Calculated properties

RuAl (CsCl prototype), Σ5 (210)[001] symmetric tilt GB, Mo on Al site, 1 solute atom per 1.19 nm²; RPBE (remark: not checked against measurements); segregation energy from a substitutional site in bulk RuAl (negative if bound) (most stable site) -0.05 eV